Simulation summary

* single Cu atom adsorbed on Ag(111) at a biaxial strain of −1.5%: r²SCAN+rVV10 distance to the nearest Ag atom (at the easiest hop's saddle) 2.46 Å, height above the clean surface's outermost atom (at the easiest hop's saddle) 1.85 Å, Bader charge (at the easiest hop's saddle) 0.06 e, magnitude of its Hirshfeld spin moment (at the easiest hop's saddle) 0.00 μB
* interfacial Ti in the Ir(111)/Al<sub>2</sub>O<sub>3</sub>(0001) coincidence interface (alpha polymorph of Al<sub>2</sub>O<sub>3</sub>, Al-terminated), one solute atom per 0.77 nm², matched at 3:1 surface cells, rotated by 30°, Al2O3 strained by -1.1% and -1.1%: PBEsol (remark: the same calculation in r2SCAN missed its lab check; an idealized interface, with no sites tried inside the Al2O3; the cell's two interfaces act on each other across the thin layer) Rice-Wang change in the work of separation per solute atom (negative if embrittling) (solute on the Ir fracture surface) 0.10 eV
* nickel [Fm-3m], interstitial sulfur atom, ferromagnetic, most stable site, S next to 6 Ni, S taken from S2 gas: RPBE (remark: not checked against measurements) solution energy (without zero-point energy) 1.40 eV, solution energy (with zero-point energy) 1.46 eV
* SiO<sub>2</sub>/Al<sub>0.25</sub>Ga<sub>0.75</sub>N (polar faces), added F atom (bonded to 2 Ga at 1.99 to 2.16 Å with an angle of 90°; 0.5 Å into the amorphous SiO2 from the interface at the metal face (0001) of Al0.25Ga0.75N) at a Ga dangling bond (backed by three N) with added F (charge 0; 0.2 Å into the Al0.25Ga0.75N from the interface at the metal face (0001) of Al0.25Ga0.75N) in a stack: HSE06 ΔSCF (remark: atoms' shifts narrowly missed their lab check; one small model of the interface) core-level F 1s binding energy (from the valence band maximum of Al0.25Ga0.75N, calibrated to one measured line) 682.11 eV
* pristine W(110), band of the skeletal bend at CH bonded to two C and Ru (mixed with the bend of CH bonded to two C and Ru; skeletal bend at Ru bonded to five C and four W; the higher in wavenumber of 2 such; 2 modes per cell) at the reacting site after the step RuCp2 → Ru(C5H5)* + C5H5*, 1.1 nm² cell: r²SCAN+rVV10 (remark: such values missed their lab check in r2SCAN+rVV10; the product may have lower forms) harmonic wavenumber (intensity-weighted mean) 839 cm-1
* NH<sub>3</sub>* → NH<sub>2</sub>* + H* on I-precovered Al/Co-terminated CoAl(110) (3.3 I/nm²), 0.91 nm² cell: r²SCAN+rVV10//rev-vdW-DF2 (remark: the same calculation in rev-vdW-DF2 missed its lab check on clean surfaces' barriers; any barrier to entering the layer is left out; the slab's lower magnetic state isn't used) energy of the transition state relative to the gas-phase reactant -0.35 eV
* gallium phosphide, substitutional palladium on the gallium site, net spin 2 μB at charge -1 and 1 μB at charge -2: HSE06 (remark: the spin is unsure) transition level above valence band (-1/-2) 1.42 eV, transition level below conduction band (-1/-2) 0.84 eV
* amorphous Ga-Zn-O with Ga:Zn = 1:2, Zn atom (bonded to 4 O; 3.37 Å from the defect) at an O vacancy (charge 0; the missing O was bonded to 4 Zn; nearest metals Zn at 1.4 Å, Zn at 1.4 Å, Zn at 1.7 Å, Zn at 3.1 Å and Zn at 3.4 Å): HSE06 on r²SCAN geometries (remark: such values missed their lab check; a learned potential made the glass) quadrupole coupling C_Q of ⁶⁷Zn 22.3 MHz
* the reaction SiH4* + I* → SiH3* + HI* on Si-terminated Mo3Si(110) precovered with 5.9 I per nm², 1.35 nm² cell: rev-vdW-DF2 (remark: this method missed its lab check on clean surfaces' barriers; the clean surface was searched harder than the layer; it binds differently on the clean surface) energy of the transition state less that on the clean surface, both relative to the gas 1.90 eV
* bare WC(0001), ending in W, ordered monolayer of the amine C4H11N (R-NH2 → RNH2*, R = butyl): rev-vdW-DF2 (remark: this kind of calculation missed its lab check) packing density with the lowest energy per molecule (out of 3.9, 4.55 and 5.47) 3.90 molecules/nm²
* α-aluminum oxide, interstitial hydrogen atom adjacent to substitutional calcium on the aluminum site, charge -1, spin 1/2, about C1 symmetry, nucleus: O with 4 Al at 1.86 to 1.98 Å and 1 H at 2.06 Å, 2.06 Å from the atom with the most spin, the higher in isotropic coupling's size of 2 such: HSE06 (remark: this charge is never the stable one) net p spin on the atom (in its PAW sphere) 0.039 electrons
* Si0.5Ge0.5(100)-(2×1), with one Cl on each dimer atom, etch step (*Si)SiCl3 + *Ge-Cl → *Si-*Ge + SiCl4(g), where the two that stay were already bonded before the step (SiCl4 leaving, with a neighbour's Cl; once the site has reacted with 2 Cl2), at the Si that starts bonded to Cl at 2.05, Cl at 2.05, Cl at 2.06 and Si at 2.46 Å, whose 2.46 Å bond breaks, 1.22 nm² cell: HSE06-D3(BJ)//r²SCAN+rVV10 (remark: not checked against measurements; includes the strain of a crowded layer; may include the relief of strain in an etched pit; one random arrangement of the alloy) reaction energy (to the adsorbed products, before desorption) -0.62 eV
* initially bare TiN(100), with N replaced by 3 Cl at 2.8 per nm², recoil ejection of N from the surface, kick along the outward normal to the N atom, which has 4 N-Ti bonds to the surface and lies 2.65 Å below the highest atom, 0.71 nm² cell at 0 K, one trajectory after a recoil of 11.79 eV: r²SCAN molecular dynamics gain in potential energy (at 66.49 fs) 10.22 eV, gain in potential energy (at 122 fs) 10.74 eV, gain in potential energy (at 144.46 fs) 10.11 eV, gain in potential energy (at 160.36 fs) 9.34 eV, gain in potential energy (at 174.63 fs) 9.53 eV
* gallium nitride, interstitial beryllium atom adjacent to substitutional manganese on the gallium site, in its lowest form at each charge: DD-r²SCAN (remark: not checked against measurements) relaxation volume (charge +2, Fermi level at the valence band top) 8.6 Å³, relaxation volume (charge +2, Fermi level at the conduction band bottom) 20.6 Å³, slope of the formation energy with tensile biaxial strain in the (001) plane (charge +2, Fermi level at the valence band top) -238 meV/%, slope of the formation energy with tensile strain under uniaxial stress along [100] (charge +2, Fermi level at the valence band top, minimum over orientations) -81 meV/%, slope of the formation energy with tensile strain under uniaxial stress along [100] (charge +2, Fermi level at the valence band top, maximum over orientations) -80 meV/%
* a-InGaZnO (In:Ga:Zn = 1:3:6), O atom (bonded to 1 Ga and 3 Zn; 3.39 Å from the defect) at an O vacancy holding one H (charge +1; as H on metal; the missing O was bonded to 4 Zn; nearest metals Zn at 2.0 Å, Zn at 2.0 Å, Zn at 2.9 Å, Zn at 2.9 Å and Zn at 3.3 Å): r2SCAN (remark: not checked against measurements; a learned potential made the glass; without the cell's charged background, about 0.2 eV higher per unit of positive charge; with the core hole its sign may differ) initial-state O 1s binding-energy shift (relative to its element's mean in the defect-free film) 0.42 eV, initial-state O 1s binding-energy shift (relative to the same atom without the defect) 0.06 eV
* intergranular diffusion of N along the Σ13 (510)[001] symmetric tilt grain boundary of bcc Mo: PBEsol (remark: the same calculation in r2SCAN missed its lab check) segregation energy from its most stable site in bulk Mo (negative if bound) -1.93 eV
* isolated Pd adatom at the A-type step (square microfacet) of Hf(0001): transition-state theory on r²SCAN+rVV10 with PBEsol's prefactor (remark: this method missed its lab check on barriers; the slab's magnetism may be an artefact; the prefactor is assumed, and may be tenfold off) rate per path of descending the step by exchange (25 °C) 5.8e-06 s⁻¹, rate per path of descending the step by exchange (100 °C) 0.020 s⁻¹, rate per path of descending the step by exchange (250 °C) 220 s⁻¹, rate per path of descending the step by exchange (400 °C) 38000 s⁻¹
* SiC [F-43m], interstitial O at the C core of the 90° Shockley partial, Burgers vector 1/6⟨112⟩, line along ⟨110⟩, glide plane (111), core structure: glide set, with the double-period reconstruction, one defect per 12.3 Å of line: r2SCAN (remark: this method missed its lab check in Si; the core shifts or is rebuilt, so it depends on the defects' spacing) binding energy to the dislocation (positive if they attract, Fermi level at mid-gap, charge +2 at the core and 0 in the bulk) 4.48 eV
* bare cubic TaN(100), distorted, F atom (bonded to Si) of intact adsorbed SiF4, coverage 0.65 per nm²: RPBE ΔSCF on r²SCAN+rVV10 geometries (remark: not checked against measurements; the thin slab distorts; the surface is metastable, as it has a lower form; partly dissociated, with a bond stretched by over 18%; the slab is probably too thin, so it may be 0.4 eV off) core-level F 1s binding-energy shift (relative to F bonded to Si in gaseous SiF4, after adding the adsorbate-free surface's work function) -5.18 eV
* Al(dmap)I2 adsorbed on Al-terminated Ni2Al3(10-11), dmap: 1-dimethylamino-2-propoxide: RPBE//rev-vdW-DF2 (remark: the same calculation in rev-vdW-DF2 missed its lab check; some starts fell apart, so it may be short-lived) adsorption energy (negative if bound) -0.46 eV, formation energy (against Al(s), CH4(g), H2O(g), NH3(g), HI(g) and H2(g)) 1.91 eV
* second transition state in the aqueous oxidation of the Si-Si bond of Si(OH)3-SiH2BH3⁻ (a cluster model of boron-doped silicon) by HO2⁻, 3 further explicit waters, etchant at 1 mol/L, multistep oxidation; at this point: Si-O forms, Si-Si breaks, O-O breaks and H transfer: ωB97M-V/SMD//B3LYP-D4 (remark: continuum solvation is poor at so high a charge) Si-Si Wiberg bond order (bond to the leaving group) 0.69, intrinsic atomic orbital charge on the central Si 1.55 e, intrinsic atomic orbital charge on the leaving Si 0.25 e
* β-Si<sub>3</sub>N<sub>4</sub>(0001) (NH<sub>2</sub>: 6.0 nm⁻², NH: 6.0 nm⁻²), etch step (*N)2(*NH)Si(OCH3) + HF(g) + H2O(g) → (*N)2SiF(OCH3)···*NH2 + H2O(g) (HF adding across the Si-N back bond (to *NH), with H2O as the proton's relay), 1.50 nm² cell: r²SCAN+rVV10 (remark: this method missed its lab check on barriers) activation barrier (from the adsorbed state) 1.25 eV, overall barrier (largest rise from any state to a later one, desorption included) 1.67 eV
* cubic diamond (carbon), monovacancy adjacent to a substitutional magnesium atom, charge -1, spin 3/2, about C2h symmetry, nucleus: C with 4 C at 1.53 to 1.55 Å, 2.41 Å from the atom with the most spin, mean of 4 alike, the lower in isotropic coupling's size of 2 such: DD-PBE0 on HSE06 geometries (remark: the ground state is unsure) isotropic ¹³C hyperfine coupling a 6.45 MHz, axial ¹³C hyperfine coupling b (A∥ = a + 2b) 1.22 MHz, net spin on the atom (in its Voronoi cell) 0.025 electrons
* scandium trialuminide [Pm-3m], beryllium diffusing by the vacancy mechanism, on Al's site, paired with a vacancy of Al, rich limits set by the pure elements or spontaneous vacancies, ignoring other compounds: optB86b-vdW on r²SCAN geometries (remark: the same calculation in r2SCAN missed its lab check; diffusion in real samples may be far faster) activation energy of diffusion with equilibrium vacancies (Al-rich) 2.51 eV, activation energy of diffusion with equilibrium vacancies (Sc-rich) 1.87 eV
* wurtzite GaN with Mg on 16.7% of the cation sites and Sn on 16.7% of the cation sites, stress-free, one quasi-random Ga32Mg8Sn8N48 cell: PBEsol (remark: the same calculation in HSE06 missed its lab check) calculated band gap (counting any defect levels) 0.71 eV
* t-HfO<sub>2</sub> (P42/nmc) with 3.12% C on the anion sites and 3.12% compensating O vacancies (per O site), stress-free, Hf32C2O60 cell: r²SCAN+rVV10 (remark: the tetragonal cell is distorted, and is tetragonal only on average) volume per cation site 33.07 Å³
* the reaction AlH(CH3)2* → AlH(CH3)* + CH3* on Al/Rh-terminated RhAl(110) precovered with 15.8 Rh per nm², 1.01 nm² cell: optB88-vdW//rev-vdW-DF2 (remark: the same calculation in rev-vdW-DF2 missed its lab check on clean surfaces' barriers; a bond is so stretched that an adsorbate may be little more than its pieces; a pose with a barely broken bond is lower; an adsorbed state may be short-lived; it may split as it lands; the barrier may be far too high, as the top wasn't joined to the reactant; no saddle, as the path falls straight to the products) energy of the proposed path's top above the adsorbed reactant 0.29 eV
* zinc selenide, substitutional iridium on the zinc site: HSE06 (remark: spin-orbit coupling matters here, and is left out; less sure for a partly filled d or f shell; a charge may not be stable; the host's gap may be too narrow) transition level above valence band (+2/+1) 0.18 eV, transition level below conduction band (+2/+1) 2.24 eV
* the gas-phase protolysis RuCl4 + HCOOH → Ru(HCOO)Cl3 + HCl: ωB97X-D3(BJ) (remark: a ground state's spin is unsure) Ru-Cl distance (reacting bond in the first reactant) 2.16 Å, Ru-Cl Mayer bond order (reacting bond in the first reactant) 1.10, Hirshfeld charge on the Ru in the first reactant 0.51 e
* reaction Rh(EtCp)(cod)* → Rh(cyclo[C(CHCH3)CHCHCHCH])(cod)* + H* on Rh(111) precovered with 5.7 NH per nm², 1.57 nm² cell, cod: 1,5-cyclooctadiene: r²SCAN+rVV10//rev-vdW-DF2 (remark: the same calculation in rev-vdW-DF2 missed its lab check on clean surfaces' barriers; the slab's lower magnetic state isn't used) activation barrier from the adsorbed reactant 0.99 eV
* β-Ga2O3 [C2/m], Li on Ga's site next to S on O's site, charge -1, spin 1/2, on the Ga site with 4 O at a mean 1.84 Å and the O site with 3 Ga at a mean 1.91 Å, about Cs symmetry, nucleus: O with 2 Ga at 1.79 to 1.84 Å and 1 Li at 1.82 Å, 2.86 Å from the atom with the most spin, mean of 2 alike: DD-PBE0 on HSE06 geometries (remark: this charge is never the stable one) isotropic ¹⁷O hyperfine coupling a -19.7 MHz, axial ¹⁷O hyperfine coupling b (A∥ = a + 2b) -9.95 MHz, quadrupole coupling eQVzz/h of ¹⁷O -5.58 MHz, net spin on the atom (in its Voronoi cell) 0.059 electrons
* Al<sub>7</sub>BN<sub>8</sub> [Cm], substitutional erbium on the boron site, an ordered alloy, with the pure elements as reservoirs: HSE06 (remark: the guest's 4f shell is frozen; not checked against measurements) formation energy with Fermi level in mid gap -2.24 eV, most stable charge with Fermi level in mid gap 0.00 e, formation energy with Fermi level at valence band top (charge 0) -2.24 eV